O1-CoO2 (space group P-3m1) by r²SCAN => E_f -1.00 eV/atom
Li11BiO8 (space group C2/c) by r²SCAN => E_f -1.85 eV/atom
MnV(BO3)2 (space group P-1) by r2SCAN+U => E_f -2.50 eV/atom
Cs2LiMnCl6 (space group P4/mmm) by r2SCAN+U+rVV10 => E_f -1.90 eV/atom
BiTaO3S (space group P21/m) by PBE => E_f -1.89 eV/atom
MnGeO4 (space group I41md) by r²SCAN => E_f -1.91 eV/atom
AgCuI2 (space group I-42d) by r2SCAN+rVV10 => E_f -0.20 eV/atom
Li2Fe3Ni9Si4P3 (space group P-6) by r²SCAN => E_f -0.52 eV/atom